First-principles data

- Ti₃Si₅C₈ [P3m1, no. 156]: mBEEF (remark: doubtful: it includes the strain energy of another functional's geometry) formation energy -0.22 eV/atom
- zirconium titanium germanide (Zr₂TiGe₂) [P4/mbm, no. 127]: DFT (LDA) (remark: doubtful: it includes the strain energy of another functional's geometry) formation energy -0.85 eV/atom
- La₄H₁₁F [Cm, no. 8]: PET-MAD-S 1.6 (machine-learned potential) formation energy -0.98 eV/atom
- Pd-Ni-Sn compound PdNi₂Sn₄ [C2/m, no. 12]: r²SCAN+rVV10 (remark: doubtful: it includes the strain energy of another functional's geometry) formation energy -0.30 eV/atom
- Zr3TiNi4In2Sb2 [C2]: DFT (r2SCAN) formation energy -0.67 eV/atom
- palladium telluride (Pd₂Te₃) [R-3, no. 148]: DFT (r2SCAN) formation energy -0.33 eV/atom
- Mn-Cu-Al compound MnCu₃Al₄ [P4/mmm, no. 123]: hybrid DFT (HSE06) (remark: doubtful: it includes the strain energy of another functional's geometry) formation energy -0.16 eV/atom
- nickel selenide (Ni₂Se₃) [R-3c, no. 167]: OFR2 (remark: doubtful: it includes the strain energy of another functional's geometry) formation energy -0.33 eV/atom
- lanthanum lutetium oxide (LaLuO₃) [Pnma, no. 62]: OFR2 (remark: doubtful: it includes the strain energy of another functional's geometry) formation energy -3.62 eV/atom
- potassium indium fluoride (KInF₃) [R-3, no. 148]: r²SCAN+D3(BJ) (remark: doubtful: it includes the strain energy of another functional's geometry) formation energy -2.71 eV/atom
- ε-Fe₅Al₈: BEEF-vdW (remark: doubtful: it includes the strain energy of another functional's geometry) formation energy -0.28 eV/atom
- Ru-Rh-Co compound Ru₃RhCo₃ [R3m, no. 160]: DFT-PBEsol formation energy 0.16 eV/atom
- rubidium gold cadmium sulfide (RbAuCdS₂) [Pcca, no. 54]: PET-MAD-S 1.6 (machine-learned potential) formation energy -0.88 eV/atom
- calcium silver selenide (CaAg₂Se₂) [P-3m1, no. 164]: DFT (r2SCAN) formation energy -0.99 eV/atom
- indium tantalum niobium oxide (In₂TaNbO₈) [P2, no. 3]: DFT (r2SCAN) formation energy -2.61 eV/atom
- Tl3ClBr2 [Immm]: r²SCAN+rVV10 formation energy -1.11 eV/atom